Simulation summary

When a Tc-for-In substitution in bixbyite In2O3 (space group Ia-3) (charge +2, spin 1, on the In site with 6 O at a mean 2.19 Å, about C2 symmetry, nucleus: In with 6 O at 2.10 to 2.32 Å, 3.87 Å from the atom with the most spin, mean of 2 alike) is calculated with r2SCAN on HSE06 geometries, the indium-115 quadrupole coupling constant eQV_zz/h is -163 MHz and the local spin population from Voronoi analysis is 0.001 electrons.